{"formula": "AgAuCd2Bi2", "sg": "R3m", "case": "+0.5% biaxial strain parallel to (0001)", "xc": "DFT-PBE", "calculated bandgap [eV]": 0.00}
{"formula": "GaSc3O6", "sg": "R-3", "case": "at 3 GPa", "xc": "DFT (LDA)", "calculated bandgap [eV]": 4.12}
{"formula": "La2NP", "sg": "R-3m", "case": "-4.5% biaxial strain parallel to (0001)", "xc": "DFT-PBEsol", "calculated bandgap [eV]": 0.00}
{"formula": "Sr2NbSnO6", "sg": "P4/m", "xc": "DFT-PBEsol", "calculated bandgap [eV]": 0.00}